Computed values

Q: What does MACE-MPA-0 (machine-learned potential) give for silicon incorporated on the gallium sublattice (Si_Ga) in Ga2Co2Ge (P-3m1, No. 164) (sublattice concentration 1/12)?
A: The substitution energy is -0.21 eV.